Computed values

When CoAg₂Cu [Pmm2, #25] (external pressure of 3 GPa) is calculated with LDA, the magnetic moment per atom is 0.41 Bohr magnetons per atom.